First-principles data

Compound & Symmetry & System & Functional & Theoretical E$_{gap}$ [eV] \\
\hline
IrKSe$_{2}$ & #166 & - & HSE06 & 1.96 \\
Cs2HgClBr3 & Immm & -1% biaxial strain in the (100) plane & HSE06 & 2.17 \\
Al$_{5}$RhTi$_{2}$ & #65 & - & rev-vdW-DF2 & 0.00 \\
KLiCu2Br4 & I222 & +1% uniaxial strain along [010], other dimensions held & HISS & 4.07 \\